First-principles data

At the PBEsol level, NbSi2 (Cmcm) (-1.2% biaxial strain in the (001) plane) shows a density of states within about 0.2 eV of the Fermi level of 0.439 states/eV per atom, an energy relative to the unstrained cell of 3.717 meV/atom and a mean in-plane stress, positive in tension of -3.326 GPa.

At the HSE12s level, Pt<sub>2</sub>CuAl<sub>2</sub> (P3m1, No. 156) shows a density of states within about 0.2 eV of the Fermi level of 0.407 states/eV per atom.

According to PBEsol, BaPdIn (P-6m2) has a density of states within about 0.2 eV of the Fermi level of 0.786 states/eV per atom, a mean Fermi velocity of 4.595 10⁵ m/s, an elastic constant C11 of 69.62 GPa, an elastic constant C12 of 74.34 GPa, an elastic constant C13 of 30.73 GPa and an elastic constant C33 of 39.60 GPa.

According to r²SCAN, ScPt2Zn (I4/mmm) (-2.25% uniaxial strain along [100]) has a density of states within about 0.2 eV of the Fermi level of 0.281 states/eV per atom, a mean Fermi velocity of 7.729 10⁵ m/s, an energy relative to the unstrained cell of 3.409 meV/atom and a uniaxial stress, positive in tension of -2.855 GPa.